Calculated properties

| crystal | symmetry | case | theory | remark | VBM depth below vacuum [eV] |
|---|---|---|---|---|---|
| rhombohedral GeBi2Te4 | No. 160 | ultrathin sheet, layer number N = 1 | rev-vdW-DF2 | doubtful | 5.4 |